Computed values

[DFT-r2SCAN] TiRu2Ge (Fm-3m): shear modulus (VRH average) = 131.8 GPa, Young's modulus E in the Hill approximation = 336.2 GPa, single-crystal elastic constant C11 = 442.5 GPa, single-crystal elastic constant C12 = 153.0 GPa, single-crystal elastic constant C44 = 123.8 GPa, Poisson's ratio (Hill) = 0.275
[PET-OMat-S (machine-learned potential)] ordered ZnS0.4Te0.6 (R3m, No. 160): shear modulus (VRH average) = 23.54 GPa, Young's modulus E in the Hill approximation = 60.94 GPa, single-crystal elastic constant C11 = 85.91 GPa, single-crystal elastic constant C12 = 33.79 GPa, single-crystal elastic constant C13 = 26.82 GPa, single-crystal elastic constant C33 = 98.13 GPa
[PET-OMat-S (machine-learned potential)] TaVN2 (P-6): shear modulus (VRH average) = 161.6 GPa, Young's modulus E in the Hill approximation = 411.5 GPa, single-crystal elastic constant C11 = 479.3 GPa, single-crystal elastic constant C12 = 224.9 GPa, single-crystal elastic constant C13 = 167.7 GPa, single-crystal elastic constant C33 = 648.5 GPa
[PET-MAD-S 1.6 (machine-learned potential)] BaW2Se6 (C2/m, No. 12): shear modulus (VRH average) = 21.44 GPa, Young's modulus E in the Hill approximation = 55.65 GPa, Poisson's ratio (Hill) = 0.298, longitudinal acoustic velocity (polycrystalline average) = 3.449 km s⁻¹, transverse elastic wave velocity in the polycrystal = 1.850 km s⁻¹, elastic Debye temperature θD = 200.6 K
[PET-MAD-S 1.6 (machine-learned potential)] Ga4AlPN3Sb (Cm, No. 8): shear modulus (VRH average) = 60.91 GPa, Young's modulus E in the Hill approximation = 155.2 GPa, max. Γ phonon freq. (computed cell) = 633.1 1/cm, Poisson's ratio (Hill) = 0.274, longitudinal acoustic velocity (polycrystalline average) = 6.008 km s⁻¹, transverse elastic wave velocity in the polycrystal = 3.354 km s⁻¹
[DFT-PBEsol] Pb2SnS2Te (P-3m1, No. 164): shear modulus (VRH average) = 30.72 GPa, Young's modulus E in the Hill approximation = 77.33 GPa, single-crystal elastic constant C11 = 92.75 GPa, single-crystal elastic constant C12 = 27.44 GPa, single-crystal elastic constant C13 = 41.30 GPa, single-crystal elastic constant C33 = 75.26 GPa
[DFT-PBEsol] CuSi2P3 (Imm2): shear modulus (VRH average) = 56.00 GPa, Young's modulus E in the Hill approximation = 142.5 GPa, Poisson's ratio (Hill) = 0.273, longitudinal acoustic velocity (polycrystalline average) = 7.343 km s⁻¹, transverse elastic wave velocity in the polycrystal = 4.105 km s⁻¹, elastic Debye temperature θD = 522.0 K
[PET-MAD-S 1.6 (machine-learned potential)] La2PtAl (Amm2): shear modulus (VRH average) = 11.52 GPa, Young's modulus E in the Hill approximation = 32.46 GPa, Poisson's ratio (Hill) = 0.408, longitudinal acoustic velocity (polycrystalline average) = 3.113 km s⁻¹, transverse elastic wave velocity in the polycrystal = 1.224 km s⁻¹, elastic Debye temperature θD = 137.7 K
[SevenNet-l3i5 (machine-learned potential)] CsZnInF6 (P312, No. 149): shear modulus (VRH average) = 11.30 GPa, Young's modulus E in the Hill approximation = 30.01 GPa, single-crystal elastic constant C11 = 58.66 GPa, single-crystal elastic constant C12 = 31.77 GPa, single-crystal elastic constant C13 = 16.91 GPa, single-crystal elastic constant C33 = 32.22 GPa
[SevenNet-l3i5 (machine-learned potential)] Na5PS (P4/mmm): shear modulus (VRH average) = 16.93 GPa, Young's modulus E in the Hill approximation = 42.03 GPa, single-crystal elastic constant C11 = 63.40 GPa, single-crystal elastic constant C12 = 3.48 GPa, single-crystal elastic constant C13 = 18.25 GPa, single-crystal elastic constant C33 = 38.57 GPa
[SevenNet-l3i5 (machine-learned potential)] Ti5TaIr2 (P-4m2): shear modulus (VRH average) = 32.33 GPa, Young's modulus E in the Hill approximation = 91.94 GPa, single-crystal elastic constant C11 = 236.9 GPa, single-crystal elastic constant C12 = 176.9 GPa, single-crystal elastic constant C13 = 175.2 GPa, single-crystal elastic constant C33 = 240.3 GPa
[DFT-r2SCAN] Ge5SnS5Te (P3m1, No. 156) (remark: doubtful: it relaxed to a cell whose proportions differ from the given one's by over 8%): shear modulus (VRH average) = 8.51 GPa, Young's modulus E in the Hill approximation = 21.89 GPa, single-crystal elastic constant C11 = 49.89 GPa, single-crystal elastic constant C12 = 17.44 GPa, single-crystal elastic constant C13 = 15.49 GPa, single-crystal elastic constant C33 = 11.89 GPa
[MACE-MPA-0 (machine-learned potential)] FeCoB2 (Imm2, No. 44): shear modulus (VRH average) = 106.3 GPa, Young's modulus E in the Hill approximation = 273.0 GPa, Poisson's ratio (Hill) = 0.284, longitudinal acoustic velocity (polycrystalline average) = 7.241 km s⁻¹, transverse elastic wave velocity in the polycrystal = 3.975 km s⁻¹, elastic Debye temperature θD = 648.6 K
[PET-OMat-S (machine-learned potential)] Al6N5As (P31m, No. 157): shear modulus (VRH average) = 91.33 GPa, Young's modulus E in the Hill approximation = 228.9 GPa, single-crystal elastic constant C11 = 278.5 GPa, single-crystal elastic constant C12 = 110.2 GPa, single-crystal elastic constant C13 = 77.26 GPa, single-crystal elastic constant C33 = 306.3 GPa
[r2SCAN+D3(BJ)] Al2Sn4O11 (P-1): shear modulus (VRH average) = 70.89 GPa, Young's modulus E in the Hill approximation = 184.8 GPa, max. Γ phonon freq. (computed cell) = 1026 1/cm, Poisson's ratio (Hill) = 0.303
[PET-MAD-S 1.6 (machine-learned potential)] Cd6Se3TeS2 (P31m): shear modulus (VRH average) = 14.37 GPa, Young's modulus E in the Hill approximation = 39.32 GPa, max. Γ phonon freq. (computed cell) = 270.4 1/cm, mixing enthalpy with respect to P3m1 Cd2SeTe and P3m1 Cd2SeS = -2.404 meV per atom, Poisson's ratio (Hill) = 0.368, longitudinal acoustic velocity (polycrystalline average) = 3.587 km s⁻¹